Calculated properties

a-InGaZnO<sub>4</sub> cooled at a rate of 270 × 10¹² K/s, O atom (bonded to 2 In and 1 Zn; to 3 In and 1 Zn without the defect; 2.75 Å from the defect) at an O vacancy holding one H (charge +1; as H on metal; the missing O was bonded to 2 In, 1 Ga and 1 Zn; nearest metals Ga at 1.8 Å, Zn at 2.2 Å, In at 2.6 Å, In at 2.8 Å and Ga at 3.3 Å) by DFT-r2SCAN (remark: not checked against measurements; a learned potential made the glass; without the cell's charged background, about 0.2 eV higher per unit of positive charge; with the core hole its sign may differ) => initial-state O 1s core-level shift (CLS) from the mean O binding energy in the defect-free film -0.12 eV, initial-state ΔBE(O 1s) vs. the same atom without the defect 0.15 eV